Simulation summary

| Compound | Space group | Theory | R2SCAN gap without the coupling [eV] |
|---|---|---|---|
| Ca2TeO5 | C2/c, #15 | r2SCAN | 3.38 |